First-principles data

| crystal | symmetry | functional | computed minimum direct energy gap [eV] |
|---|---|---|---|
| C4H9NO2Te | P-1 | r²SCAN+D3(BJ) | 3.082 |